First-principles data

[DFT (r2SCAN)] In-Ga-Zn oxide (amorphous, 4:2:3 metal atomic ratio), In atom (bonded to 5 O and 1 H; to 6 O without the defect; 1.90 Å from the defect) at an O vacancy holding one H (charge +1; as H on metal; the missing O was bonded to 3 In and 1 Zn; nearest metals In at 2.1 Å, In at 2.3 Å, Zn at 2.4 Å, In at 2.7 Å and Zn at 3.1 Å) (remark: not checked against measurements; a learned potential made the glass; without the cell's charged background, about 0.2 eV higher per unit of positive charge; with the core hole its sign may differ): initial-state ΔBE(In 1s) vs. the In mean in the defect-free film = -0.08 eV, In 1s BE shift (initial state only, same atom, defective minus pristine) = 0.47 eV
[DFT (r2SCAN)] nitrogen incorporated in place of oxygen in an amorphous oxide of In, Ga and Zn in the atomic ratio 1:4:1 (remark: a learned potential made the glass; not checked against measurements, and a related check on crystals missed): σ[ε(+1/-1)], site-to-site = 0.24 eV, standard deviation of ε(+1/-1) − E_VBM across sites = 0.18 eV
[B2GP-PLYP-D3(BJ)//ωB97X-D3(BJ)] the gas-phase dissociative electron attachment e⁻ + thd → (CH3)3CCCHC(O)C(CH3)3 + O⁻, parent molecule: the neutral radical of the 2,2,6,6-tetramethyl-3,5-heptanedionato ligand (remark: not checked against measurements): minimum energy thermochemically required for the reaction at 0 K = 3.84 eV
[DFT (r2SCAN)] β-Si₃N₄, Sb_Si, defect charge of +1: d_Sb–N (3 nearest N) = 1.93 Å, spring constant along the Sb–N axis for each of the 3 nearest N atoms = 21.5 eV/Å², distance between Sb and its 4th closest N neighbour = 1.94 Å, Sb–N stretching force constant for the 4th nearest N atom = 20.1 eV/Å²